DFT results

Task: estimate the LDA result for TaTiCo$_{4}$Al$_{2}$ (space group P4/mmm) (periodic 1/1 multilayer) (remark: doubtful).
Answer: largest spin moment on one atom 0.000 μB

Q: What does vdW-DF give for a sheet of VTeSe (two layers, turned 180°, Se over a hollow)?
A: The largest spin moment on one atom is 0.986 μB.

Task: estimate the LDA result for Sb2FeGaO6 (space group R3) (remark: not the ground state).
Answer: largest spin moment on one atom 4.066 μB

Q: What does LDA+U give for a 2D sheet of Cr$_{2}$Se$_{2}$Te (parallel bilayer, Te over a deeper Se site of the adjacent layer)?
A: The largest spin moment on one atom is 3.272 μB.